formula & space group & system & theory & remark & result \\
\hline
AlGa2In3P6 & P3m1 & neutral Ga-on-In antisite defect (site 3 of 3), 36-atom supercell, referenced to the pure elements & PBE+D3(BJ) & doubtful: it includes the strain energy of another functional's geometry & formation energy -0.39 eV \\
VTiP4O14 & P1 & - & PBE0 & doubtful & computed widest gap near the Fermi level 3.696 eV \\
berndtite (stannic sulfide) & P-3m1 & sheet, 2 layers thick & PBE+D3 & - & cleavage energy 0.34 J/m2 \\
WMoIrCo4Cu & Pm & - & MS2 & doubtful: it includes the strain energy of another functional's geometry & formation energy 0.02 eV/atom \\
NiPtGeSi & P21/m & (010) facet, thickness t = 5.3 Å & DFT-LDA & doubtful: it includes the strain energy of another functional's geometry & surface energy 1.88 J/m2 \\
3R-tungsten(IV) sulfide & - & sheet, 2 layers thick & r²SCAN+rVV10 & - & hole mass (harmonic mean over directions) 0.989 m_e \\
WC-type tantalum(IV) carbide & P-6m2 & neutral Ta monovacancy, supercell size: 36 atoms & DFT-LDA & - & mean outward shift of the defect site's first shell of neighbours 0.171 Å; largest shift of a host atom 0.182 Å \\
marcasite iron ditelluride & Pnnm & - & GGA-PBEsol & - & density of states within about 0.4 eV of the Fermi level 0.280 states/eV per atom \\